Computed values

orthorhombic AlBiO$_{3}$ (Pnma) by DFT-r2SCAN → effective electron mass in the b direction 0.28 m_0, effective electron mass in the a direction 0.49 m_0, electron effective mass along the c axis 0.74 m_0